Simulation summary

Compound	Symmetry	System	Method	Remark	Result
amorphous In-Zn oxide (In:Zn = 1:3)	-	O atom (of a hydroxyl; neighbours Zn at 1.97 Å (which has 5 O), In at 2.10 Å (6 O); H at 1.011 Å; 1.01 Å from the defect) at interstitial H (charge +1; as a hydroxyl; nearest metals Zn at 2.3 Å, In at 2.5 Å, Zn at 2.7 Å, Zn at 2.7 Å and Zn at 2.8 Å), 1 eV broadening, energy scale calibrated to ZnO's measured peak	LAK with a full core hole on r2SCAN geometries	not checked against measurements; a learned potential made the glass; includes a lasting rearrangement of the glass	O K-edge XAS cross section at the maximum of the sole peak 1.45 Mb
Si(100)-(2×1), with one Cl on each dimer atom	-	reaction Cl* + SiMe3(NMe2) → NMe2* + SiMe3Cl (SiMe3(NMe2) = (dimethylamino)trimethylsilane), 1.18 nm² cell	ωB97M-V//r2SCAN+rVV10	r2SCAN+rVV10 missed its lab check on barriers; a higher saddle may lie on the way	ETS relative to the separated reactants 1.07 eV
pair of neutral C and Cs atoms in vacuum	-	lowest potential curve found, separated-atom asymptote set to zero	scalar-relativistic CCSD(T)	not checked against measurements	interatomic potential energy U(r) at r = 1 Å 70.64 eV; interatomic potential energy U(r) at r = 1.1 Å 45.40 eV; interatomic potential energy U(r) at r = 1.2 Å 28.89 eV; interatomic potential energy U(r) at r = 1.3 Å 18.29 eV; interatomic potential energy U(r) at r = 1.4 Å 11.54 eV; interatomic potential energy U(r) at r = 1.5 Å 7.246 eV
*CH3CH2I → *CH3CHI + *H over Ru(0001)	-	-	harmonic transition-state theory on optB88-vdW//rev-vdW-DF2	the same calculation in rev-vdW-DF2 missed its lab check on barriers; only an estimate, as no saddle converged; further bonds break past the saddle	log10 kf(200 °C) in s⁻¹ -1.9; log10 kf(300 °C) in s⁻¹ 0.7; log10 kf(400 °C) in s⁻¹ 2.5; log10 of the probability of reaction per surface impingement from the gas at 300 °C -3.6
a free-standing (101) film of 6 cation layers cut from rutile (P42/mnm) SnO2	-	with 1 × (O replaced by NH) on each face per 27 Å² cell	one-shot HSE06 on r2SCAN+rVV10 orbitals and geometries	not checked against measurements	γ_surf (mean of both faces, relative to the crystal and free NH3 and H2O at 0 K) 1.89 J m-2; energy relative to the bulk rutile (P42/mnm) phase and free NH3 and H2O at 0 K 534.2 meV per cation; reaction energy relative to the bare film per O replaced by NH, with NH3 consumed and H2O released (negative if favorable) 0.422 eV
Sc at the Σ5 (210)[001] symmetric tilt grain boundary in fcc Rh	-	substituting for Rh, 3.1 solute atoms per nm²	PBEsol + Landauer transport	the same calculation in r2SCAN missed its lab check on pure metals' clean boundaries; may not be converged	additional specific resistance due to the solute 0.158 fΩ m²; specific resistance 0.475 fΩ m²; 1 − T̄ (T̄ = mean electron transmission probability) 52.7 %; Landauer conductance per unit area 1.109 ×10¹⁵ S/m²
wurtzite AlN	P63mc	C migration by the vacancy mechanism, path: the lowest for long-range travel within one plane, on N's site, paired with a vacancy of N, charge +2	DFT (PBEsol)	a rival form or path lies close; not checked against measurements	minimum eigenvalue of ΔPij = Pij(saddle) − ⟨Pij(ground state)⟩, averaged over orientations, P being the elastic dipole tensor (positive for expansion) -7.8 eV; middle eigenvalue of ΔP = P_saddle − ⟨P_ground state⟩, with ⟨ ⟩ the average over orientations (positive for lattice expansion) 0.1 eV; ΔP_max, largest principal elastic dipole of the transition state after subtracting the orientation-averaged ground-state dipole (positive for dilatation of the crystal) 13.3 eV
zincblende BP	F-43m, No. 216	interstitial H, q = -1	hybrid DFT (HSE06)	from a small supercell, whose images affect the defect strongly	distance between H and its 4 nearest P neighbours 1.91 Å; force constant k of the H–P stretch (4 nearest P atoms) -1.0 eV/Å²; distance between H and its 6 nearest B neighbours 2.29 Å; force constant k of the H–B stretch (6 nearest B atoms) 1.6 eV/Å²